Calculated properties

r2SCAN run on Ni2VPO7 (Cm) finished: highest spin magnetic moment among all atomic sites = 1.685 μB
PBEsol run on Cs2Pd3Se4 (Fmmm) finished: cell volume per atom = 28.3 Å3/atom
PBEsol run on Sr3P2 (tristrontium diphosphide) (C2/m) finished: electron effective mass m* = 0.22 mₑ
r2SCAN run on SnIn4Se7 (P-3m1) (remark: doubtful: it includes the strain energy of another functional's geometry) finished: E_f = -0.61 eV atom⁻¹
LAK run on CuAl2Se4 (P-42m) finished: DOS within ~0.2 eV of EF = 0.597 states/eV per atom
optB86b-vdW run on HfZrSe2Te2 (Cm), biaxial ε∥ = +1.5%, (100) plane finished: DOS within ~0.2 eV of EF = 0.144 states/eV per atom
HSE06 run on LiGaSeS (I2_12_12_1), biaxial ε∥ = +0.75%, (001) plane finished: calculated minimum direct band gap = 3.638 eV, energy difference ΔE with respect to the unstrained lattice = 0.340 meV atom⁻¹, average in-plane normal stress (+ tensile, − compressive) = 0.339 GPa
rVV10 run on TaWSe3S (Pm), +1.5% biaxial strain in the (001) plane finished: cell volume per atom = 21.8 Å3/atom
vdW-DF2 run on CS2 (carbon disulphide) (Pa-3) finished: lowest Γ-point phonon frequency excluding acoustic modes (imaginary reported as negative) = 40.32 1/cm
PBEsol+DMFT run on Co2FeSi (Fm-3m), -3.6% uniaxial strain along [001] finished: largest persistent d-electron local moment in the paramagnet = 2.474 μB, largest equal-time local magnetic moment of any d shell = 2.691 μB
EAM (force field) run on TiNiCuAl (P6_3mc) finished: Hill-averaged shear modulus GH = 21.49 GPa, Hill Young's modulus EH = 59.05 GPa, C11 = 111.1 GPa, C12 = 81.91 GPa, C13 = 43.39 GPa, C33 = 144.9 GPa
r2SCAN run on Zr3TaC2N2 (R-3m), biaxial ε∥ = +1.5%, (0001) plane finished: cell volume per atom = 12.3 Å3/atom